DFT results

* La₂MgPd₃Zn₄ [P-4m2]: r2SCAN interband part of Im ε(ω) at a photon energy of 0.5 eV 93, interband part of Im ε(ω) at a photon energy of 0.75 eV 65, interband part of Im ε(ω) at a photon energy of 1 eV 46, interband part of Im ε(ω) at a photon energy of 1.25 eV 28, interband part of Im ε(ω) at a photon energy of 1.5 eV 18, interband part of Im ε(ω) at a photon energy of 2 eV 12
* Ba₃Ni(CN)₃ [P6₃/m]: r2SCAN magnitude of e²qQ/h at the Ni site 9.11 MHz, highest Ni NQR frequency 4.55 MHz, electric field gradient (EFG) Vzz at carbon nuclei -5.58 ×10²¹ V/m², C quadrupolar asymmetry parameter ηQ 0.10, electric field gradient (EFG) Vzz at nitrogen nuclei -4.76 ×10²¹ V/m², N quadrupolar asymmetry parameter ηQ 0.77